Calculated properties

Q: What does r2SCAN+SOC give for Ba$_{3}$Sr$_{2}$CaTe$_{6}$ [C2/m]?
A: The Seebeck coefficient along the most conductive principal axis at 900 K without doping is -309 μV/K, the Seebeck coefficient α without doping (second most conductive axis, T = 900 K) is -301 μV/K and the intrinsic Seebeck coefficient along the least conductive principal axis at 900 K is -292 μV/K.

Q: What does r2SCAN give for FeSi-type ruthenium monosilicide (temperature: 600 K)?
A: The third-order anharmonic force in classically sampled thermal configurations as a percent of the harmonic force is 18, the percentage contribution of four-phonon processes to the scattering of heat-carrying phonons is 7 and the tunnelling contribution as a percentage of thermal conductivity is 3.

Task: estimate the PBEsol result for GdNbO$_{4}$ (gadolinium niobate) [C2/c].
Answer: high-frequency relative permittivity 5.15, ε$_{ionic}$ 16.7, refractive index 2.27, birefringence 0.132, electronic zero-frequency reflectivity R(0) 0.151 and electronic polarizability α$_{e}$ 10.3 Å³ per formula unit

Task: estimate the r2SCAN+rVV10 and r2SCAN result for ordered WSe$_{0.5}$S$_{1.5}$ [Pm].
Answer: 44 component of the elastic stiffness tensor in Voigt notation 14.6 GPa, 55 component of the elastic stiffness tensor in Voigt notation 15.0 GPa, 66 component of the elastic stiffness tensor in Voigt notation 93.1 GPa, 15 component of the elastic stiffness tensor in Voigt notation 3.8 GPa, 25 component of the elastic stiffness tensor in Voigt notation -3.6 GPa and 35 component of the elastic stiffness tensor in Voigt notation 0.1 GPa

Q: What does r2SCAN+U give for MnV$_{3}$O$_{8}$ [Cm]?
A: The mean onsite force constant of the manganese atoms is 271 N/m, the mean onsite force constant of the vanadium atoms is 439 N/m and the mean onsite force constant of the oxygen atoms is 209 N/m.

Task: estimate the r2SCAN result for Cu$_{2}$ZnSnSeS$_{3}$ [P1].
Answer: Cu a-axis RMS displacement at 298 K 0.127 Å, u$_{rms}$(Cu) along b at 298 K 0.129 Å, √⟨u_c²⟩ of Cu at 298 K 0.124 Å, Zn a-axis RMS displacement at 298 K 0.112 Å, u$_{rms}$(Zn) along b at 298 K 0.111 Å and √⟨u_c²⟩ of Zn at 298 K 0.109 Å

Task: estimate the r2SCAN+SOC result for Bi3SbS6 [P21/m] (remark: The undoped crystal's own electrons and holes change the coefficient by 10 μV/K or more up to 10¹⁹ per cm³ at 900 K, and the second set's often at heavier doping and lower temperature too. Those values, of which some even have their sign reversed, hang on the gap, and on giving electrons and holes the same relaxation time. r2SCAN usually makes a gap too narrow. HSE06 gives these bands a gap of 1.19 eV).
Answer: Seebeck coefficient along the most conductive principal axis at 600 K without doping -463 μV/K, Seebeck coefficient along the most conductive principal axis at 900 K without doping -324 μV/K, Seebeck coefficient α without doping (second most conductive axis, T = 600 K) -610 μV/K, Seebeck coefficient α without doping (second most conductive axis, T = 900 K) -404 μV/K, intrinsic Seebeck coefficient along the least conductive principal axis at 600 K -210 μV/K and intrinsic Seebeck coefficient along the least conductive principal axis at 900 K -65 μV/K

Q: What does r2SCAN give for La$_{2}$BiInO$_{7}$ [Imma] (temperature: 300 K)?
A: The κ$_{ph}$ is 4.8 W/(m K), the lattice thermal conductivity κ$_{pure}$ of isotopically pure material is 4.8 W/(m K), the polycrystalline lattice thermal conductivity (100 nm grain size) is 2.9 W/(m K), the lattice thermal diffusivity α$_{L}$ is 2.1 mm²/s, the C$_{V}$ is 2.31 MJ/(m³ K) and the heat-capacity-weighted anharmonic linewidth (% of frequency) is 3.0.